Formula; Space group; Theory; Heat of formation [eV/atom]
Sc2Cu2Zn; Immm; DFT-r2SCAN; -0.28
K₃RbCs₄I₈; R3̄m, no. 166; r²SCAN+rVV10; -1.72
CeNpN2Te; I4mm; DFT-r2SCAN; -1.72
CoLaC₂; P4₁, no. 76; DFT-r2SCAN; -0.31